zinc-blende boron nitride, gold dopant on a boron site
functional: HSE
remark: not converged with the cell's size; spin-orbit coupling matters here, and is left out; less sure for a partly filled d or f shell; the host's gap may be too narrow
E(−/2−) - E_VBM: 3.65 eV
E_CBM - E(−/2−): 2.14 eV